Calculated properties

Within DFT (PBEsol), As substituting for S in a sheet of GaS (1 in 18) is found to have a ΔE_sub of 2.12 eV.